DFT results

bare W(110), reaction MoO2(acac)2 → C10H13MoO6* + H* (by C-H scission; MoO2(acac)2 = bis(acetylacetonato)dioxomolybdenum) at a full inhibitor layer of aniline (bound by aniline → C6H6N* + ½ H2; 2.0 per nm²), 1.48 nm² cell; r2SCAN+rVV10; q_Bader of the reacting W atom at the transition state: 0.13 e; q_Bader of the reacting C atom at the transition state: -0.12 e; q_Bader of the reacting H atom at the transition state: -0.20 e